DFT results

According to RPBE//r2SCAN+rVV10, the etch step (*O)3Si(OH) + HF(g) + MeOH(g) → (*O)3SiF + CH3OH(g) + H2O(g) (HF replacing OH, with MeOH as the proton's relay) on amorphous SiO2 with an OH coverage of 4.1 nm⁻² (four-coordinate silicon site, initial bond distances to oxygen 1.59, 1.61, 1.64 and 1.65 Å, 1.45 nm² cell) (remark: r2SCAN+rVV10 missed its lab check on barriers; one patch of a glass that a learned potential made; one site of one small amorphous model; the surface is metastable, as it has a lower form) has an energy barrier from the adsorbed state of 1.35 eV, an energy of the TS referenced to the separated reactants of 0.54 eV and an ETS − E_products(ads) of 0.80 eV.
According to HSE06-D3(BJ)//r2SCAN+rVV10, the etch step (*Si)Si(OH)3 + HF(g) → *SiH + SiF(OH)3(g) (HF breaking the last Si-Si back bond) on Si(111) surface with each topmost Si atom bonded to one H atom (simulation box with 1.15 nm² in-plane area) (remark: r2SCAN+rVV10 missed its lab check on barriers) has an activation energy Ea with respect to the adsorbed reactant state of 1.75 eV, a ΔE‡ measured from the separated reactants of 1.23 eV and a transition-state energy relative to the adsorbed products of 2.56 eV.
At the optB88-vdW//r2SCAN+rVV10 level, the reaction Mo(CO)6 → Mo(CO)5* + CO on β-Si3N4(0001) with surface group densities of 6.0 nm⁻² (OH) and 6.0 nm⁻² (NH) (1.50 nm² of surface per supercell) (remark: r2SCAN+rVV10 missed its lab check on barriers; the slab has a lower form) shows a reaction barrier from the adsorbed state of 1.44 eV and a transition-state energy referenced to the reactants at infinite separation of 0.75 eV.
At the RPBE//r2SCAN+rVV10 level, the etch step (*Ge)(*GeH)(*Si)Si(OH) + H2O(g) + H2O(g) → (*GeH)(*Si)Si(OH)2 + *GeH + H2O(g) (H2O breaking the Si-Ge back bond, with a second H2O as the proton's relay) on OH/H-terminated Si0.5Ge0.5(100) (OH on Si and H on Ge in each dimer, alternating sides of the row) (central Si, starting bonds to O/Si/Ge/Ge = 1.66/2.36/2.39/2.47 Å, dissociation of the 2.39 Å bond, 1.22 nm² per cell) (remark: r2SCAN+rVV10 missed its lab check on barriers; a higher saddle may lie on the way; a lower path may exist; one random arrangement of the alloy) shows an activation energy Ea with respect to the adsorbed reactant state of 2.02 eV, a ΔE‡ measured from the separated reactants of 1.43 eV and a transition-state energy relative to the adsorbed products of 1.38 eV.
According to HSE06-D3(BJ)//r2SCAN+rVV10, the reaction O-H* + WCl5 → O-WCl4* + HCl (first ligand exchange) on OH-terminated α-Al2O3(0001) with a bridging-OH coverage of 15.3 per nm² (slab model with a 1.37 nm² lateral cell) (remark: r2SCAN+rVV10 missed its lab check on barriers; the saddle covers only part of the step) has an energy barrier measured from the adsorbed state of 0.16 eV, an apparent barrier referenced to separated reactants of -1.62 eV and an overall kinetic barrier for reaction and desorption (largest cumulative climb between any state and a later one) of 0.83 eV.